monoclinic scandium sesquisulfide (space group C2/c), mobile holes (h⁺) by HSE06 with spin–orbit coupling → S at carrier concentration 1e+18 cm⁻³ and T = 300 K 425 μV K⁻¹, S at carrier concentration 1e+19 cm⁻³ and T = 300 K 237 μV K⁻¹, S at carrier concentration 1e+20 cm⁻³ and T = 300 K 110 μV K⁻¹, S at carrier concentration 1e+21 cm⁻³ and T = 300 K 61 μV K⁻¹
Ba2PtO3 (space group Immm), holes by r²SCAN with spin–orbit coupling (remark: The undoped crystal's own electrons and holes change the coefficient by 10 μV/K or more up to 10¹⁸ per cm³ at 300 K, up to 10²⁰ at 600 K and up to 10²⁰ at 900 K, and the second set's often at heavier doping and lower temperature too. Those values, of which some even have their sign reversed, hang on the gap, and on giving electrons and holes the same relaxation time. r2SCAN usually makes a gap too narrow. HSE06 gives these bands a gap of 1.71 eV) → S at carrier concentration 1e+18 cm⁻³ and T = 300 K 620 μV K⁻¹, S at carrier concentration 1e+19 cm⁻³ and T = 300 K 437 μV K⁻¹, S at carrier concentration 1e+20 cm⁻³ and T = 300 K 241 μV K⁻¹, S at carrier concentration 1e+21 cm⁻³ and T = 300 K 78 μV K⁻¹